Simulation summary

formula, space group, case, functional, remark, result
rhombohedral Sc6As5Se(01-18) slab, "R3m, #160", -, r2SCAN, "on the ScAs side of (01−18), N next to Sc, H to As and Sc", r2SCAN E_act for NH3_ads dissociation 0.80 eV; DFT-r2SCAN transition-state energy for bond cleavage in NH3 -0.44 eV
monoclinic CoSc5Se5(0 1 0) slab, "C2/m, #12", -, r2SCAN, "on (010), N next to Co and Sc, H to Co", r2SCAN E_act for NH3_ads dissociation 0.24 eV; DFT-r2SCAN transition-state energy for bond cleavage in NH3 -0.82 eV
BaSrGe, Pnma, (001) surface, r2SCAN, "on (001), N next to Ba and Sr, H to Ba, Ge and Sr", r2SCAN E_act for NH3_ads dissociation 0.63 eV; DFT-r2SCAN transition-state energy for bond cleavage in NH3 -0.06 eV
La2PbBi, Cmcm, (010) surface, r2SCAN, "on the La side of (010), N next to La, H to La and Pb", r2SCAN E_act for NH3_ads dissociation 1.05 eV; r2SCAN NH3(g) dissociative chemisorption barrier 0.29 eV; DFT-r2SCAN transition-state energy for bond cleavage in NH3 0.29 eV
tetragonal Sr2ZnSnN2(1 1 0) slab, "P4mm, #99", -, r2SCAN, "on (110), N next to Sr, H to N and Sr", r2SCAN E_act for NH3_ads dissociation 0.27 eV; DFT-r2SCAN transition-state energy for bond cleavage in NH3 -0.29 eV
orthorhombic CaMg6Cu6(0 1 1) slab, "Immm, #71", -, r2SCAN, "on the CaCu2 side of (011), nearest to Ca and Cu", r2SCAN E_act for NH3_ads dissociation 0.91 eV; DFT-r2SCAN transition-state energy for bond cleavage in NH3 -0.01 eV
HfTi3C4, R-3m, (01-18) surface, r2SCAN, "on (01−18), N next to Hf, H to C and Hf", r2SCAN E_act for NH3_ads dissociation 0.94 eV; DFT-r2SCAN transition-state energy for bond cleavage in NH3 -0.04 eV
rhombohedral Fe4AlSi3(10-11) slab, "R3, #146", -, r2SCAN, "on the FeAl side of (10−11), N next to Al and Fe, H to Fe", r2SCAN E_act for NH3_ads dissociation 0.81 eV; DFT-r2SCAN transition-state energy for bond cleavage in NH3 -0.09 eV
orthorhombic Ba4ZnO(1 0 0) slab, "Cmcm, #63", -, r2SCAN, "on (100), N next to Ba, H to Ba and Zn", "r2SCAN E_act for NH3_ads dissociation 0.82 eV; r2SCAN NH3(g) dissociative chemisorption barrier 0.13 eV; energy of dissociatively adsorbed NH3 with adjacent fragments, using the r²SCAN functional -1.67 eV; DFT-r2SCAN transition-state energy for bond cleavage in NH3 0.13 eV"
tetragonal ThNiAuGaAl(1 1 2) slab, "P4/nmm, #129", -, r2SCAN, "on (112), nearest to Ni and Th", "r2SCAN E_act for NH3_ads dissociation 0.87 eV; DFT-r2SCAN transition-state energy for bond cleavage in NH3 -0.27 eV; energy of dissociatively adsorbed NH3 with adjacent fragments, using the r²SCAN functional -0.99 eV"
orthorhombic CaCoSi2(0 1 0) slab, "Pbcm, #57", -, r2SCAN, "on (010), N next to Ca, H to Ca and Si", "r2SCAN E_act for NH3_ads dissociation 0.81 eV; r2SCAN NH3(g) dissociative chemisorption barrier 0.05 eV; energy of dissociatively adsorbed NH3 with adjacent fragments, using the r²SCAN functional -1.03 eV; DFT-r2SCAN transition-state energy for bond cleavage in NH3 0.05 eV"
orthorhombic Sr6PbGeO2(1 2 1) slab, "Cmcm, #63", -, r2SCAN, "on (121), N next to Sr, H to O and Sr", r2SCAN E_act for NH3_ads dissociation 0.22 eV; DFT-r2SCAN transition-state energy for bond cleavage in NH3 -0.45 eV
tetragonal InAlBi2(1 0 2) slab, "I-42d, #122", -, r2SCAN, "on (102), N next to Al, H to Bi", "r2SCAN E_act for NH3_ads dissociation 1.60 eV; r2SCAN NH3(g) dissociative chemisorption barrier 0.32 eV; energy of dissociatively adsorbed NH3 with adjacent fragments, using the r²SCAN functional -0.28 eV; DFT-r2SCAN transition-state energy for bond cleavage in NH3 0.32 eV"
cubic UHf3C4(1 0 0) slab, "Pm-3m, #221", -, r2SCAN, "on the UHfC2 side of (100), N next to U, H to C and U", r2SCAN E_act for NH3_ads dissociation 0.68 eV; DFT-r2SCAN transition-state energy for bond cleavage in NH3 -0.03 eV
rock-salt BaO, Fm-3m, (100) surface, r2SCAN, "on (100), N next to Ba, H to Ba and O", r2SCAN E_act for NH3_ads dissociation 0.15 eV; DFT-r2SCAN transition-state energy for bond cleavage in NH3 -0.33 eV